Computed values

Calculations on a C atom (in C6H14NSi; bonded to 2 H and C, and to Si of the surface; C-C 1.54 Å, C-surface Si 1.89 Å) of reacted SiH3(NiPr2) (split into C6H14NSi (on N and Si), H (on Si) and 2 × H (on N)) on adsorbate-free β-Si₃N₄(0001) (θ = 0.67 nm⁻²) with r2SCAN ΔSCF on r2SCAN+rVV10 geometries (remark: not checked against measurements; the surface is metastable, as it has a lower form; other products may be lower) yield a C 1s core-level shift with respect to C bound to 3 H and another C in gaseous SiH₃(NiPr₂) of -1.01 eV, an initial-state C 1s CLS vs. C with 3 H and one C as nearest neighbors in SiH₃(NiPr₂) vapor of 0.71 eV and a core-hole screening contribution to the C 1s binding energy shift with respect to C bound to 3 H and another C in gaseous SiH₃(NiPr₂) of -1.72 eV.
With r2SCAN, we obtain for an O atom (bonded to 3 Ga; 3.76 Å from the defect) (the higher in shift of 2 such) at interstitial H (charge -1; as a hydroxyl; nearest metals Ga at 2.3 Å, Ga at 2.3 Å, Ga at 2.4 Å, Ga at 2.5 Å and Ga at 2.9 Å) in amorphous Ga2O3 (remark: not checked against measurements; a learned potential made the glass; metals trap two of the electrons; includes a lasting rearrangement of the glass; without the cell's charged background, about 0.2 eV higher per unit of positive charge; with the core hole its sign may differ) an O 1s binding energy shift in the initial-state approximation, relative to the O mean in the pristine film of 0.19 eV and an initial-state contribution to the O 1s binding energy shift, referenced to the same atom with no defect present of 0.15 eV.
Calculations on NH2 adsorbed on Si-terminated NbSi2(10-12) precovered with 5.9 N per nm² (1.53 nm² cell) with rev-vdW-DF2 (remark: the surface itself rearranges; the layer has a lower arrangement that the search missed) yield a shortest adsorbate-to-substrate N–Si bond distance of 1.78 Å, a shortest adsorbate-to-substrate N–Nb bond distance of 2.38 Å and a d_N–H of the adsorbed species of 1.02 Å.
Calculations on bulk ZnSe (F-43m) in which 1.56% of the selenium sites are occupied by iodine (impurity density 3.4×10²⁰ cm⁻³) (without spin-orbit coupling, periodic arrangement of neutral dopant atoms, undoped bulk r2SCAN cell dimensions) with LAK on r2SCAN geometries (remark: not checked against measurements) yield a Fermi level position above the CBM of 0.796 eV.